- amorphous phase of GeSe, reaction Ge-Ge + H2 → Ge-H + H-Ge of one molecule with one Ge-Ge bond, at one 2.52 Å bond picked as typical, with the attacked Ge bonded to 4 Ge, and the leaving Ge to 2 Se and 2 Ge at angles of 85°, 114° and 120° to the bond, in the product: r²SCAN+rVV10 (remark: a learned potential made the glass; other bonds change too) Bader charge on the attacked Ge atom 0.47 e, partial charge (Bader) on the leaving Ge 0.81 e, partial charge (Bader) on the attacking H of the molecule -0.29 e, Bader charge on the transferred H atom -0.30 e
- amorphous phase of GeSe₂, reaction Ge-Se + NH3 → Ge-NH2 + H-Se of one molecule with one Ge-Se bond, at one 2.4 Å bond picked for a low product, with the attacked Ge bonded to 4 Se, and the leaving Se to 1 Se and 1 Ge at an angle of 108° to the bond, with the molecule beside it, before it reacts: r²SCAN+rVV10 (remark: a learned potential made the glass) Bader charge on the attacked Ge atom 1.09 e, partial charge (Bader) on the leaving Se -0.18 e, Bader charge on the N atom of the molecule -1.27 e, Bader charge on the transferred H atom 0.45 e